DFT-r2SCAN predicts that amorphous Co–Fe–Hf–Ta (63 at.% Co, 27 at.% Fe, 5 at.% Hf and 5 at.% Ta) (remark: a learned potential made the glass) has a density of 9.666 g/cm³, a mean coordination of 12.6, a mean bond length of 2.589 Å and a formation energy of 0.0235 eV/atom. r2SCAN+rVV10 predicts that amorphous Ge–Sb–Te–Se (8 at.% Ge, 20 at.% Sb, 15 at.% Te and 57 at.% Se) (remark: a learned potential made the glass) has a density of 4.977 g/cm³, a Young's modulus of 17.0 GPa, a mean coordination of 2.43, a mean bond length of 2.575 Å and a formation energy of -0.115 eV/atom. r2SCAN+rVV10 predicts that amorphous Al51Si39Zr10 oxide (remark: a learned potential made the glass) has a density of 3.078 g/cm³, a Young's modulus of 110 GPa, a mean coordination of the cations of 4.51, a mean bond length of 1.786 Å and a formation energy of -3.12 eV/atom. r2SCAN+rVV10 gives amorphous As–Sb–Te–Se (6 at.% As, 17 at.% Sb, 40 at.% Te and 37 at.% Se) (remark: a learned potential made the glass) a density of 5.329 g/cm³, a Young's modulus of 17.8 GPa, a mean coordination of 2.42, a mean bond length of 2.684 Å and a formation energy of -0.0148 eV/atom. r2SCAN+rVV10 predicts that amorphous Si-Ba-O-N (cation ratio Si:Ba = 79:21, N/(N+O) = 0.55) (remark: a learned potential made the glass) has a density of 3.514 g/cm³, a Young's modulus of 108 GPa, a mean coordination of the cations of 4.72, a mean bond length of 2.096 Å and a formation energy of -1.97 eV/atom. r2SCAN+rVV10 predicts that amorphous In0.46Ga0.28Zn0.2Zr0.06Ox (remark: a learned potential made the glass) has a density of 6.091 g/cm³, a Young's modulus of 105 GPa, a mean coordination of the cations of 5.08, a mean bond length of 2.061 Å and a formation energy of -1.94 eV/atom. r2SCAN+rVV10 gives amorphous Ge33As14Te53 (remark: a learned potential made the glass) a density of 5.388 g/cm³, a Young's modulus of 25.7 GPa, a mean coordination of 2.82, a mean bond length of 2.651 Å and a formation energy of 0.0649 eV/atom. r2SCAN+rVV10 gives amorphous Ag–As–Se (20 at.% Ag, 33 at.% As and 47 at.% Se) (remark: a learned potential made the glass) a density of 5.545 g/cm³, a Young's modulus of 27.1 GPa, a mean coordination of 3.45, a mean bond length of 2.586 Å and a formation energy of -0.0275 eV/atom. r2SCAN+rVV10 predicts that amorphous Bi0.69Ge0.31Ox (remark: a learned potential made the glass) has a density of 7.509 g/cm³, a Young's modulus of 50.4 GPa, a mean coordination of the cations of 5.04, a mean bond length of 2.175 Å and a formation energy of -1.49 eV/atom. a learned potential gives amorphous Si-Y-Ti-O-N (cation ratio Si:Y:Ti = 64:28:8, N/(N+O) = 0.17) a density of 3.334 g/cm³, a number density of 74.12 atoms/nm³ and a mean coordination of the cations of 4.764. r2SCAN+rVV10 gives amorphous Si-Mg-O-N (cation ratio Si:Mg = 84:16, N/(N+O) = 0.3) (remark: a learned potential made the glass) a density of 2.697 g/cm³, a Young's modulus of 125 GPa, a mean coordination of the cations of 4.11, a mean bond length of 1.743 Å and a formation energy of -2.33 eV/atom. r2SCAN+rVV10 predicts that amorphous La0.53Nb0.33Si0.14Ox (remark: a learned potential made the glass) has a density of 5.459 g/cm³, a Young's modulus of 84.4 GPa, a mean coordination of the cations of 6.43, a mean bond length of 2.274 Å and a formation energy of -3.41 eV/atom. r2SCAN+rVV10 predicts that amorphous Al0.57La0.36Hf0.07Ox (remark: a learned potential made the glass) has a density of 4.935 g/cm³, a Young's modulus of 98.6 GPa, a mean coordination of the cations of 5.38, a mean bond length of 2.152 Å and a formation energy of -3.47 eV/atom. r2SCAN+rVV10 predicts that amorphous Si68B32 oxynitride with 59% N (remark: a learned potential made the glass) has a density of 2.496 g/cm³, a Young's modulus of 138 GPa, a mean coordination of the cations of 3.63, a mean bond length of 1.631 Å and a formation energy of -1.66 eV/atom. r2SCAN+rVV10 predicts that amorphous Ta68Ga23Ba9 oxide (remark: a learned potential made the glass) has a density of 6.853 g/cm³, a Young's modulus of 79.8 GPa, a mean coordination of the cations of 5.62, a mean bond length of 2.066 Å and a formation energy of -2.87 eV/atom. r2SCAN+rVV10 gives amorphous Ge–Si–Sb–Te (17 at.% Ge, 16 at.% Si, 22 at.% Sb and 45 at.% Te) (remark: a learned potential made the glass) a density of 5.190 g/cm³, a Young's modulus of 27.1 GPa, a mean coordination of 2.90, a mean bond length of 2.670 Å and a formation energy of 0.0644 eV/atom. DFT-r2SCAN gives amorphous Co–Ni–P (68 at.% Co, 13 at.% Ni and 19 at.% P) (remark: a learned potential made the glass) a density of 8.146 g/cm³, a mean coordination of 11.9, a mean bond length of 2.480 Å and a formation energy of -0.109 eV/atom. r2SCAN+rVV10 predicts that amorphous Ge–Sb–Te–Se (32 at.% Ge, 29 at.% Sb, 29 at.% Te and 10 at.% Se) (remark: a learned potential made the glass) has a density of 5.626 g/cm³, a Young's modulus of 30.1 GPa, a mean coordination of 3.02, a mean bond length of 2.709 Å and a formation energy of 0.0454 eV/atom. r2SCAN+rVV10 predicts that amorphous Y-Hf-O-N (cation ratio Y:Hf = 60:40, N/(N+O) = 0.33) (remark: a learned potential made the glass) has a density of 6.925 g/cm³, a Young's modulus of 120 GPa, a mean coordination of the cations of 5.77, a mean bond length of 2.233 Å and a formation energy of -3.07 eV/atom. DFT-r2SCAN predicts that amorphous Co72Zr18B10 (remark: a learned potential made the glass) has a density of 8.098 g/cm³, a mean coordination of 12.2, a mean bond length of 2.586 Å and a formation energy of -0.0662 eV/atom. r2SCAN+rVV10 gives amorphous Si85La15 oxide (remark: a learned potential made the glass) a density of 2.895 g/cm³, a Young's modulus of 64.5 GPa, a mean coordination of the cations of 4.34, a mean bond length of 1.810 Å and a formation energy of -3.09 eV/atom. r2SCAN+rVV10 predicts that amorphous Zr-Hf-O (cation ratio Zr:Hf = 53:47) (remark: a learned potential made the glass) has a density of 7.356 g/cm³, a Young's modulus of 135 GPa, a mean coordination of the cations of 6.46, a mean bond length of 2.120 Å and a formation energy of -3.69 eV/atom. r2SCAN+rVV10 gives amorphous Hf68Si19Zr13 oxide (remark: a learned potential made the glass) a density of 7.468 g/cm³, a Young's modulus of 130 GPa, a mean coordination of the cations of 5.88, a mean bond length of 2.042 Å and a formation energy of -3.56 eV/atom. r2SCAN+rVV10 gives amorphous La50Zr21Hf18Ti11 oxide (remark: a learned potential made the glass) a density of 6.406 g/cm³, a Young's modulus of 103 GPa, a mean coordination of the cations of 6.57, a mean bond length of 2.306 Å and a formation energy of -3.72 eV/atom. r2SCAN+rVV10 predicts that amorphous Ta0.75Ti0.15Ba0.1Ox (remark: a learned potential made the glass) has a density of 6.947 g/cm³, a Young's modulus of 88.4 GPa, a mean coordination of the cations of 5.96, a mean bond length of 2.079 Å and a formation energy of -3.12 eV/atom. r2SCAN+rVV10 predicts that amorphous Si0.75La0.11Mg0.08K0.06Ox (remark: a learned potential made the glass) has a density of 2.905 g/cm³, a Young's modulus of 70.2 GPa, a mean coordination of the cations of 4.56, a mean bond length of 1.932 Å and a formation energy of -3.05 eV/atom. r2SCAN+rVV10 gives amorphous Zn0.52Ga0.38Si0.1Ox (remark: a learned potential made the glass) a density of 5.060 g/cm³, a Young's modulus of 94.0 GPa, a mean coordination of the cations of 4.30, a mean bond length of 1.914 Å and a formation energy of -1.93 eV/atom. a learned potential gives amorphous Ge–As–Sb–Te–Se (18 at.% Ge, 27 at.% As, 10 at.% Sb, 36.9 at.% Te and 8.1 at.% Se) a density of 5.195 g/cm³, a number density of 31.61 atoms/nm³ and a mean coordination of 2.854. r2SCAN+rVV10 gives amorphous Ti83Zr17 oxide (remark: a learned potential made the glass) a density of 4.314 g/cm³, a Young's modulus of 131 GPa, a mean coordination of the cations of 5.90, a mean bond length of 1.984 Å and a formation energy of -3.36 eV/atom. r2SCAN+rVV10 gives amorphous indium gallium zinc oxide (In0.61Ga0.32Zn0.07O1.465) (remark: a learned potential made the glass) a density of 6.305 g/cm³, a Young's modulus of 106 GPa, a mean coordination of the cations of 5.17, a mean bond length of 2.070 Å and a formation energy of -1.84 eV/atom. r2SCAN+rVV10 predicts that amorphous Si75Al19B6 oxynitride with 12% N (remark: a learned potential made the glass) has a density of 2.427 g/cm³, a Young's modulus of 87.5 GPa, a mean coordination of the cations of 3.98, a mean bond length of 1.661 Å and a formation energy of -2.68 eV/atom. r2SCAN+rVV10 gives amorphous Si0.36Al0.35Ti0.22P0.07Ox (remark: a learned potential made the glass) a density of 2.789 g/cm³, a Young's modulus of 83.2 GPa, a mean coordination of the cations of 4.30, a mean bond length of 1.740 Å and a formation energy of -3.05 eV/atom.